DFT results

- H diffusion along the Σ7 (21-30)[0001] symmetric tilt grain boundary in hcp Ru: DFT-PBEsol (remark: the same calculation in r2SCAN missed its lab check) relative stability of substitutional H (energy above the lowest-energy H state there) 1.10 eV, interstitial H energy relative to the most stable H site there 0.00 eV
- lateral H diffusion within the coincidence-lattice interface of Al(111) on Ti-terminated TiN(111), lattices matched 13:12 by surface cells, in-plane rotation 16.1°, TiN lattice strained to fit by -1.7% and -1.7%: DFT (r2SCAN) (remark: this method missed its lab check; an idealized interface) relative stability of substitutional H (energy above the lowest-energy H state there) 0.57 eV, interstitial H energy relative to the most stable H site there 0.00 eV
- H diffusion in bulk Rh: rev-vdW-DF2 (remark: the same calculation in r2SCAN missed its lab check) relative stability of substitutional H (energy above the lowest-energy H state there) 1.44 eV, interstitial H energy relative to the most stable H site there 0.00 eV
- H diffusion in bulk Mo: RPBE+D4 (remark: the same calculation in r2SCAN missed its lab check) relative stability of substitutional H (energy above the lowest-energy H state there) 2.29 eV, interstitial H energy relative to the most stable H site there 0.00 eV
- H diffusion along the symmetric tilt grain boundary of hcp Ti with boundary plane (11-21) and tilt axis [1-100]: RPBE (remark: the same calculation in r2SCAN missed its lab check) relative stability of substitutional H (energy above the lowest-energy H state there) 0.76 eV, interstitial H energy relative to the most stable H site there 0.00 eV